According to PET-MAD-S 1.6 (machine-learned potential), WMo3N4 [P-3m1] (+2% uniaxial strain along [1-100]) has a cell volume per atom of 10.1 Å³/atom.